First-principles data

- manganese tungsten oxide Mn3WO6 [R3], V(Mn)^{0} center (site 1 of 3), 40 atoms per supercell: DFT-HSE06 (remark: doubtful: the result may have an error that comes from the set-up or the analysis) mean radial shift ⟨Δr⟩ of the defect's first neighbours (negative if inward) 0.249 Å
- gallium aluminum nitride GaAl5N6 [P3m1], V(N)^{0} center (site 2 of 6), 48 atoms per supercell: DFT-r2SCAN mean radial shift ⟨Δr⟩ of the defect's first neighbours (negative if inward) -0.040 Å, greatest distance moved by any host atom 0.091 Å
- TaMo3S7Se [P3m1], V(Se)^{0} center, 48 atoms per supercell: r2SCAN+D3(BJ) mean radial shift ⟨Δr⟩ of the defect's first neighbours (negative if inward) -0.045 Å, greatest distance moved by any host atom 0.049 Å
- strontium calcium zinc silicide SrCa2Zn2Si2 [R-3m], Sr(Ca)^{0} center, 28 atoms per supercell: DFT-r2SCAN mean radial shift ⟨Δr⟩ of the defect's first neighbours (negative if inward) 0.013 Å, greatest distance moved by any host atom 0.055 Å
- intermetallic CaMg6Cu6 [P6/mmm], V(Mg)^{0} center (14-fold site), 39 atoms per supercell: DFT-r2SCAN mean radial shift ⟨Δr⟩ of the defect's first neighbours (negative if inward) -0.072 Å, greatest distance moved by any host atom 2.505 Å
- SrLaTeSe [R3m], Se(Te)^{0} center, 28 atoms per supercell: DFT-r2SCAN mean radial shift ⟨Δr⟩ of the defect's first neighbours (negative if inward) -0.127 Å, greatest distance moved by any host atom 0.164 Å
- intermetallic SrAuZn2Sn [I4mm], V(Sr)^{0} center, 25 atoms per supercell: DFT-r2SCAN mean radial shift ⟨Δr⟩ of the defect's first neighbours (negative if inward) -0.011 Å, greatest distance moved by any host atom 0.269 Å
- NaBaScSi2O7 [P21/m], neutral O vacancy (site 2 of 5), 24-atom cell: DFT-HSE06 mean radial shift ⟨Δr⟩ of the defect's first neighbours (negative if inward) -0.125 Å, greatest distance moved by any host atom 0.193 Å